{"compound": "Li8Cu", "space_group": "C2/m", "method": "r2SCAN", "calculated band gap E_g [eV]": 0.00}
{"compound": "Ga3BN2As2", "space_group": "Pm", "method": "HSE06", "calculated band gap E_g [eV]": 0.00}
{"compound": "Mg2Y6N", "space_group": "Fm-3m", "method": "PBEsol", "crystallographic density D_x [g/cm3]": 4.262, "mean NN distance [Å]": 2.611, "unit cell dimension a [Å]": 9.757, "mean distance between the Y site and its first-shell neighbors [Å]": 2.371}
{"compound": "YCdAl4", "space_group": "F-43m", "method": "AM05", "ΔH_f [eV atom⁻¹]": -0.16}
{"compound": "TcPt3O6", "space_group": "Cmmm", "system": "-3% biaxial strain in the (010) plane", "method": "r2SCAN", "calculated band gap E_g [eV]": 0.00}
{"compound": "Ti2Nb4Ni9", "space_group": "P-1", "method": "r2SCAN", "cell volume per atom [Å3/atom]": 13.1}
{"compound": "Zr8W", "space_group": "I4/mmm", "method": "r2SCAN", "density of states N(E) averaged over approximately E_F ± 0.2 eV [states/eV per atom]": 1.531}
{"compound": "Hg2ZnSe3", "space_group": "P-3m1", "method": "HISS", "calculated band gap E_g [eV]": 0.00}
{"compound": "Ti4Pd3Pt", "space_group": "Fmm2", "method": "MACE-MPA-0 (machine-learned potential)", "ΔH_f [eV atom⁻¹]": -0.65}
{"compound": "Cr6FeCoB4", "space_group": "Amm2", "system": "+0.8% biaxial strain in the (001) plane", "method": "r2SCAN", "longest B–neighbour distance in the first coordination sphere [Å]": 2.195, "out-of-plane strain normal to (001) [%]": -0.513}
{"compound": "Ag2CdGeS4", "space_group": "I-42m", "method": "PBEsol", "cell volume per atom [Å3/atom]": 22.3}
{"compound": "Fe5Co2Pt2Ni", "space_group": "P4mm", "system": "-1.2% biaxial strain in the (100) plane", "method": "SevenNet-l3i5 (machine-learned potential)", "cell volume per atom [Å3/atom]": 12.1}
{"compound": "PbClI", "space_group": "Pnma", "method": "LDA (VWN)", "calculated band gap E_g [eV]": 2.57}
{"compound": "Sc6WO12", "space_group": "R-3", "system": "+2% uniaxial strain along [1-100], other dimensions held", "method": "r2SCAN", "E(ε) − E(0) [meV atom⁻¹]": 3.391, "σ_uniaxial (tensile > 0) [GPa]": 5.210}
{"compound": "VMnIrRh", "space_group": "Pmmm", "method": "PBEsol", "remark": "doubtful", "Debye temperature Θ_D from the average sound velocity [K]": 484.2}
{"compound": "D019 WIr3", "space_group": "P63/mmc", "system": "-0.8% biaxial strain in the (11-20) plane", "method": "mBEEF", "calculated band gap E_g [eV]": 0.00}
{"compound": "PtNiAl2", "space_group": "Fm-3m", "method": "SevenNet-0 (machine-learned potential)", "C11 [GPa]": 148.2, "C12 [GPa]": 153.7, "C44 [GPa]": 20.27}
{"compound": "Li2MnSiSe4", "space_group": "I-4", "method": "r2SCAN", "ΔH_f [eV atom⁻¹]": -1.02}
{"compound": "V2CrMn", "space_group": "Fm-3m", "method": "SOGGA11", "bulk modulus K [GPa]": 199}
{"compound": "AlGa4NP4", "space_group": "R3m", "system": "-4.5% biaxial strain in the (0001) plane", "method": "LDA", "cell volume per atom [Å3/atom]": 16.7}
{"compound": "Ba5Mg", "space_group": "P-62m", "method": "HSE06", "cell volume per atom [Å3/atom]": 57.6}
{"compound": "Ta6PdPt", "space_group": "Pm-3", "system": "-0.8% uniaxial strain along [111]", "method": "PBEsol", "cell volume per atom [Å3/atom]": 16.9}
{"compound": "VPt4S3Se7", "space_group": "P3m1", "method": "LDA", "net magnetization [μ_B/atom]": 0.08}
{"compound": "BeCu2GeS4", "space_group": "Fmm2", "method": "SevenNet-0 (machine-learned potential)", "ΔE relative to the I-4 configuration [meV atom⁻¹]": 11.20}